Simulation summary

PET-OMAD-S (machine-learned potential) predicts that AgSnBi (I4mm) has a cell volume per atom of 24.2 Å³ per atom.

GAM gives ScAgSnS3 (Cmcm) a conduction-band effective mass of 0.48 m_0.

DFT (r2SCAN) gives the neutral point defect S$_{\mathrm{Pt}}$ in a sheet of Pt$_{2}$Hf$_{2}$S$_{3}$Se$_{5}$ (36-atom cell) (remark: doubtful) an electron affinity χ of 5.00 eV.

hybrid DFT (HSE06) predicts that TiMnIrZn (F-43m) has a total magnetic moment per atom of 1.00 μ_B/atom.

hybrid DFT (HSE06) gives the point defect H$_{\mathrm{O}}$ (site 5 of 8) in Hf$_{2}$BaO$_{5}$ (C2/m, monoclinic) (1 in 30) (remark: doubtful) a net spin magnetic moment per cell of 0.000 Bohr magnetons and a max. atomic spin moment m$_{s}$ of 0.000 Bohr magnetons.

PET-MAD-S 1.6 (machine-learned potential) gives the (11$\bar{2}$0) TiWSi$_{2}$C$_{4}$ surface (P3m1, trigonal) (7.9 Å film) a surface energy per unit area of 2.20 J/m2.

hybrid DFT (HSE06) gives the neutral point defect Vac$_{\mathrm{Ga}}$ in Al$_{3}$Ga$_{2}$PdMg$_{3}$ (P31m, trigonal) (27-atom cell, from the pure elements) (remark: doubtful: it includes the strain energy of another functional's geometry) a formation energy of 1.21 eV.

revTPSS predicts that Sn$_{3}$CdMg$_{2}$O$_{6}$ (Cm, monoclinic) has a computed width of the largest electronic gap close to E$_{F}$ of 1.607 eV and a computed highest occupied to lowest unoccupied eigenvalue gap of 1.607 eV.

hybrid DFT (HSE06) predicts that Zr substituting for Ti in Ti2GaN (P63/mmc) (1 in 16) has an electronic density of states near the Fermi level (within about 0.4 eV) of 0.314 states/eV per atom.

MS-PBEl predicts that the point defect Bi$_{\mathrm{Ge}}$ in CaB$_{2}$GeO$_{6}$ (R$\bar{3}$, rhombohedral) (1 in 4) has a net spin magnetic moment per cell of 1 Bohr magnetons and a max. atomic spin moment m$_{s}$ of 0.224 Bohr magnetons.

HSEsol predicts that the (010) barium metavanadate surface (P2$_{1}$/c, monoclinic) (10.6 Å film) has a computed band gap E$_{g}$ of 3.49 eV.

DFT (r2SCAN) gives Ge3SnSi4 (Cm) a cell volume per atom of 22.6 Å³ per atom.